{"compound": "Na₂Tl₂Cl₇", "space_group": "C2/m", "method": "r²SCAN+rVV10", "E_form [eV per atom]": -1.28}
{"compound": "CsErTa₆Cl₁₈", "space_group": "P-31c", "method": "r²SCAN+rVV10", "E_form [eV per atom]": -1.84}